First-principles data

BN (space group F-43m), S on N's site next to a vacancy of B, charge -1, spin 1/2, about C3v symmetry, nucleus: S with 3 B at 1.84 Å, part of the defect and with the most spin by PBEsol on HSE06 geometries → ³³S nuclear quadrupole coupling constant -5.72 MHz, site spin magnetisation (Voronoi-cell integration) 0.290 electrons
α-gallium(III) oxide, Niᵢ, q = +2, S = 2/2, without phonon–carrier scattering, orientational average by HSE06 (partly with r2SCAN force constants) + T-matrix and Boltzmann transport (remark: the same calculation in r2SCAN missed its lab check on dopants that give free carriers; the defect's scattering is probably a little low; leaves out scattering by the defect's spin or reorientation) → κ_lat(300 K) at a defect concentration of 1×10¹⁷ cm⁻³ 14.7 W m⁻¹ K⁻¹, lattice thermal conductivity at 300 K for a defect concentration of 1 × 10¹⁸ cm⁻³ 14.7 W m⁻¹ K⁻¹, phonon thermal conductivity at 300 K and a defect density of 1 × 10¹⁹ cm⁻³ 14.3 W m⁻¹ K⁻¹, lattice thermal conductivity κL (300 K, 1e20 defects/cm³) 12.0 W m⁻¹ K⁻¹, lattice part of the thermal conductivity at 300 K with 1 × 10²¹ defects per cm³ 6.83 W m⁻¹ K⁻¹
non-crystalline Ga-Zn oxide of metal composition Ga:Zn = 5:1, metal with the most spin at an O vacancy (charge +1) by HSE06 on r2SCAN geometries (remark: not checked against measurements; a learned potential made the glass; this method's Ga and In couplings were 30 to 70% too small in two measured radicals; the isotropic part lacks core polarization; such forms are almost never the stable ones; some sites may ionize in a larger cell; some sites aren't minima in HSE06) → average ⁶⁹Ga A_iso over 32 sites where that is Ga 2392 MHz, lowest isotropic ⁶⁹Ga hyperfine coupling constant among 32 sites where that is Ga 684 MHz, max. A_iso(⁶⁹Ga) of 32 sites where that is Ga 4409 MHz, scatter (1σ) of the isotropic ⁶⁹Ga hyperfine coupling over 32 sites where that is Ga 1008 MHz, isotropic ⁶⁹Ga hyperfine coupling (mean over the 25 sites where it's bonded to 3 O) 2496 MHz
amorphous In-Ga-Zn oxide (In:Ga:Zn = 5:1:3), O atom (bonded to 2 In and 2 Zn; 3.46 Å from the defect) at an O vacancy (charge 0; the missing O was bonded to 2 In and 2 Zn; nearest metals Zn at 1.6 Å, Zn at 1.7 Å, In at 2.0 Å, In at 2.3 Å and Ga at 3.3 Å) by DFT (r2SCAN) (remark: not checked against measurements; a learned potential made the glass; the structure isn't a minimum in HSE06; with the core hole its sign may differ) → initial-state O 1s binding energy relative to the average for oxygen in the defect-free film -0.17 eV, defect-induced initial-state shift in the O 1s binding energy of the same atom 0.00 eV
HfSiO4 (space group I41/amd), N on O's site next to a vacancy of O, charge +2, Cs symmetry by HSE06 at r2SCAN's lattice → length of the defect's N-Si bond 1.765 Å
bare Al(111), ordered monolayer of the phosphonic acid C12H11O3P (R-PO(OH)2 → RPO3H* + ½ H2, R = biphenyl-4-yl) by optB88-vdW on rev-vdW-DF2 geometries (remark: this kind of calculation missed its lab check; at one density or more, a proton has passed between the heads, so the equation gives their average form) → most stable coverage by energy per molecule (among 3.63, 4.15 and 4.84) 3.63 molecules/nm²
gaseous Ni(allyl)(hfac), name: (allyl)(hexafluoroacetylacetonato)nickel by ωB97M-V//ωB97X-D3(BJ) → weight of C-centered 2p orbitals in the relaxed anion's excess-electron orbital 58 %, weight of O-centered 2p orbitals in the relaxed anion's excess-electron orbital 30 %, weight of F-centered 2p orbitals in the relaxed anion's excess-electron orbital 5 %, r.m.s. radius of the attached electron's orbital in the geometry-optimised anion 2.0 Å
CN(a) → C(a) + N(a) step on a NiAl(100) slab with Al termination by harmonic transition-state theory on optB88-vdW//rev-vdW-DF2 (remark: the same calculation in rev-vdW-DF2 missed its lab check on barriers) → base-10 logarithm of the forward reaction rate constant in s⁻¹ at 200 °C -3.9, base-10 logarithm of the forward reaction rate constant in s⁻¹ at 300 °C -1.0, base-10 logarithm of the forward reaction rate constant in s⁻¹ at 400 °C 1.1, log10(k_rev/s⁻¹) at 300 °C, per site at unit coverages -11.5
W(110) slab, initially bare, with Br surface coverage of 10.6 atoms per square nanometre, reaction Br(g) → Br(surface), surface area of 0.85 nm² per cell by r2SCAN+rVV10 (remark: this method missed its lab check) → ΔEr averaged over coverage from 0 to this value -3.32 eV
H–Ge(100)(2×1) with one Ge–H bond per dimer atom, N atom (in C8H24N4Ta; bonded to 2 C and Ta; N-C 1.45 Å, N-Ta 1.95 Å) of the adsorbed product of the step Ge-H* + Ta(NMe2)5 → Ge-Ta(NMe2)4* + HNMe2, areal coverage of 0.78 per square nanometer by r2SCAN ΔSCF on r2SCAN+rVV10 geometries (remark: not checked against measurements; the product may have lower forms; less sure, as electrons probably drifted into a level that the hole pulls down) → N 1s binding energy shift with respect to N bonded to 2 C and Ta in gaseous pentakis(dimethylamido)tantalum, average of 5 such atoms 0.74 eV, ΔBE_FS(N 1s) vs. N bonded to 2 C and Ta in gas-phase Ta(N(CH3)2)5, averaged over 5 such atoms -1.44 eV
α-cristobalite SiO₂(101) slab bearing 4.9 fluorine atoms per square nanometer, one impact of a neutral 25 eV Ar atom, normal-incidence trajectory, lateral offset 0.67 Å from F (0.9 Å above top) and 1.21 Å from Si (0.6 Å below top), T = 0 K by RPBE on r2SCAN geometries (remark: not checked against measurements; one trajectory, not a mean) → net energy change of the relaxed slab plus any departed species at rest, relative to the pristine slab and the free projectile 3.18 eV
interstitial C near the interface of nitrided SiO2 on the polar faces of 4H-SiC, 0.6 Å into the amorphous SiO2 from interface 2, the C face, (000-1), of 4H-SiC against nitrided SiO2, bonded to 1 C + 1 O at charge +2, bonded to 1 C + 1 O + 1 Si at charge -2 by HISS (remark: one site in one model; shallow levels aren't counted; includes a wider rearrangement of the stack; the defect moves or rebonds away from this site) → favored charge state with the Fermi energy at the 4H-SiC VBM 2 e, stable defect charge in the n-type limit (EF = E_CBM) of 4H-SiC -1 e
zirconium silicate (ZrSiO₄) (space group I4₁/amd, No. 141), carbon diffusing interstitially, path: the lowest for long-range travel along one line, charge -2 by hybrid DFT (HSE06) (remark: a rival form or path lies close; not checked against measurements) → minimum eigenvalue of ΔPij = Pij(saddle) − ⟨Pij(ground state)⟩, averaged over orientations, P being the elastic dipole tensor (positive for expansion) -22.8 eV, middle principal value of the elastic dipole difference between the transition state and the orientational average of the ground state, positive for expansion -8.5 eV, highest principal value of the activation elastic dipole tensor (saddle point minus orientation-averaged ground state, positive for expansion) -1.3 eV
Na-substituted ZnSe (F-43m, Zn-site dopant fraction 6.25%, dopant concentration 1.4×10²¹ cm⁻³), neutral dopants arranged periodically, fixed undoped r2SCAN cell, without spin-orbit interaction by HSE06 on r2SCAN geometries (remark: this method missed its lab check) → calculated Δ(EC − EV) of the pristine host with the same density p of jellium-compensated holes 0.000 eV, shift of the absorption edge to higher energy in the dopant-free host with the same number of holes in jellium 0.448 eV, optical effective mass for the same hole doping modelled by a uniform neutralising background instead of dopants 0.691 m_e, unscreened free-carrier plasma energy of the dopant-free host under p-type jellium doping to the same carrier concentration 1.66 eV
InAlP2 (space group P-4m2), Y on Al's site by r2SCAN with HSE06 band edges → only stable charge state 0.00 e
a-InGaZnO₄ model prepared by cooling at 3 K/ps, nearest metal to an H on metal at an O vacancy holding one H (charge -1; with two electrons trapped on metals) by LAK ΔSCF on r2SCAN geometries (remark: not checked against measurements; a learned potential made the glass; without the cell's charged background, about 0.2 eV higher per unit of positive charge; some sites may ionize in a larger cell; some sites include a lasting rearrangement of the glass; most sites are probably less stable than at charge +1) → ΔEB(Zn 2p) relative to the Zn average in the defect-free film (mean of 14 sites where the atom is Zn) 0.02 eV, min. ΔBE(Zn 2p) (14 Zn sites, vs. mean Zn BE of the defect-free film) -0.43 eV, highest zinc 2p binding-energy shift among the 14 sites occupied by zinc, with that element's mean in the defect-free film taken as zero 0.29 eV, Zn 2p core-level binding energy shift relative to the Zn average in the defect-free film, averaged over the 11 sites bonded to 3 O and 1 H 0.07 eV, Zn 2p core-level binding energy shift relative to the Zn average in the defect-free film, averaged over the 3 sites bonded to 4 O and 1 H -0.18 eV